compound & symmetry & system & method & remark & enthalpy of formation [eV/atom] & measured \\
\hline
trigonal HfWN₂ & P-3m1 & - & AM05 & doubtful: it includes the strain energy of another functional's geometry & -0.88 & - \\
BaZrS2F2 & P4mm & - & SevenNet-0 (machine-learned potential) & - & -2.41 & - \\
rhombohedral ordered Sc₀.₅In₀.₅N & R-3m & - & LDA & - & -1.14 & - \\
rhombohedral GeSb₂Te₄ & R3m & - & r²SCAN+rVV10 & - & -0.10 & GeSb2Te4 (layered tetradymite-like, R-3m): formation enthalpy -79.14 kJ/mol (298 K, silver-saturated, extrapolated from 455-505 K, EMF of galvanic cells) \\
tetragonal Cs₂RbTaO₈ & I-42m & - & r²SCAN & - & -1.56 & - \\
rhombohedral Pt₃PO₄F₃ & R3 & - & PBEsol & doubtful: it includes the strain energy of another functional's geometry & -0.85 & - \\
hexagonal Ca₂PBr & P-6m2 & - & PBEsol & - & -1.40 & - \\
rhombohedral PdHfO₃ & R-3 & - & PBE & - & -1.85 & - \\
tetragonal SiWO₅ & I4mm & - & r²SCAN+D3(BJ) & - & -2.34 & - \\
trigonal Hf₃Zr₃Al₆C₁₀ & P-3m1 & - & r²SCAN & doubtful: it includes the strain energy of another functional's geometry & -0.77 & - \\
rhombohedral MnNbO₃ & R3c & - & PBE+U & - & -2.50 & - \\
trigonal GeSi₁₁ & P3m1 & - & MACE-MPA-0 (machine-learned potential) & - & 0.00 & - \\
monoclinic AgInCl₄ & C2/m & - & PBE+D3 & - & -1.01 & - \\
zinc-blende LiBr & - & - & r²SCAN & - & -1.83 & LiBr (NaCl type, Fm-3m): formation enthalpy -83.9 kcal/mol (298 K) \\
monoclinic Y₆ScInN₈ & C2/m & - & r²SCAN & doubtful: it includes the strain energy of another functional's geometry & -1.76 & - \\
orthorhombic EuMn₂Zn₁₀ & Cmcm & - & PBE+U & - & -0.07 & - \\
monoclinic ordered Mg₀.₅Zn₀.₅O & Cm & Cm order with 50% unlike pairs & PBE & - & -2.05 & - \\
PtTiMo2Te8 & Pmm2 & - & PBE & doubtful: it includes the strain energy of another functional's geometry & -0.21 & - \\
RbCuO & I4/mmm & started as I4/mmm & revPBE+D3(BJ) & - & -0.87 & - \\
rhombohedral FeAsO₃ & R3m & - & PBEsol & not the ground state & -1.14 & - \\
orthorhombic Er₄Ni₂C₅ & Pmm2 & - & PBE & - & -0.40 & - \\
orthorhombic ScTaH₂ & Pmmm & - & PBEsol & - & -0.34 & - \\
RbLiNb2S6 & R32 & - & r²SCAN & doubtful: it includes the strain energy of another functional's geometry & -1.03 & - \\
monoclinic ordered CdS₀.₅Se₀.₅ & Cm & - & PBE & doubtful: it includes the strain energy of another functional's geometry & -0.64 & - \\
tetragonal CsAgO & I4/mmm & started as I-4m2 & PW91 & doubtful: it includes the strain energy of another functional's geometry & -0.85 & - \\
cubic GdPtHgCd & F-43m & - & r²SCAN & doubtful: it includes the strain energy of another functional's geometry & -0.61 & - \\
rhombohedral LiBiHf₂O₆ & R3 & - & r²SCAN & doubtful: it includes the strain energy of another functional's geometry & -2.96 & - \\
rhombohedral ordered Sn₀.₂₅Si₀.₂₅Ge₀.₅ & R3m & - & PBEsol & doubtful: it includes the strain energy of another functional's geometry & 0.08 & - \\
tetragonal Co₄Hf₄Si₇ & I4/mmm & - & PBE & - & -0.79 & - \\
RbV2O5 & Pmmn & - & r²SCAN & - & -2.61 & - \\
monoclinic TaMoGe₂Si₂ & Cm & - & rSCAN & doubtful: it includes the strain energy of another functional's geometry & -0.24 & - \\
LiCo2O3 & C2/c & - & PBE & doubtful: it includes the strain energy of another functional's geometry & -1.19 & - \\